First-principles data

At the r²SCAN level, an O atom (bonded to 3 Ga; 3.04 Å from the defect) at interstitial H (charge -1; as H on metal; nearest metals Zn at 1.6 Å, In at 2.1 Å, Ga at 2.3 Å, Ga at 2.9 Å and Ga at 3.0 Å) in a-InGaZnO4 model prepared by cooling at 270 K/ps (remark: such values missed their lab check; a learned potential made the glass; usually not the lowest form at this charge) shows a quadrupole coupling C_Q of ¹⁷O of 4.86 MHz and a field-gradient asymmetry η of 0.58.